Computed values

Within DFT-r2SCAN, Co2Sn3 (C2/c) is found to have a bulk modulus B0 of 91 GPa.
The (110) surface of HgIn2S4 (Fd-3m) was studied in DFT-r2SCAN (remark: may be polar), where its surface energy γ equals 0.49 J/m^2.
Within DFT-r2SCAN, Ru4Ir3 (P63/mmc) (no spin) is found to have a ΔEf of -0.03 eV per atom.
DyZrN2 (R-3m) was studied in DFT-r2SCAN, where its D_calc equals 8.92 g/cm3, its energy relative to competing phases equals -9 meV/atom and its total DOS at the Fermi energy equals 0.23 per eV per atom.